We ran DFT-r2SCAN on Cu4Hf2Si4Ti (space group Immm) and found that its Cu–Si nearest-neighbor distance is 2.30 Å, its Ti–Si nearest-neighbor distance is 2.71 Å and its Hf–Cu nearest-neighbor distance is 2.80 Å.
When CrMnNbO6 (space group P42nm) is calculated with r2SCAN+U, the Mn–O nearest-neighbor distance is 1.89 Å, the Cr–O nearest-neighbor distance is 1.95 Å and the Nb–O nearest-neighbor distance is 1.95 Å.